Computed values

Ti2CBi (space group C2/m); r²SCAN+rVV10; formation energy per atom -0.67 eV atom⁻¹
OsRe2I9 (space group P21/m); r²SCAN+rVV10; formation energy per atom 0.01 eV atom⁻¹
Sc2MgSi2O8 (space group P2_1/c); DFT-r2SCAN; formation energy per atom -3.35 eV atom⁻¹
Ti2TaPoP6O24 (space group R3); r²SCANh; formation energy per atom -2.50 eV atom⁻¹
MnFeCo2Si6 (space group Immm); DFT-r2SCAN; formation energy per atom -0.30 eV atom⁻¹
Hf4C2N (space group C2/m); DFT-r2SCAN; formation energy per atom -1.16 eV atom⁻¹
BaSO4 (space group Pnma); DFT-PBEsol; formation energy per atom -2.35 eV atom⁻¹ [experiment: formation enthalpy -1473.2 kJ/mol (298 K)]
YGeTe (space group P-3m1); r²SCAN+D4; formation energy per atom -0.97 eV atom⁻¹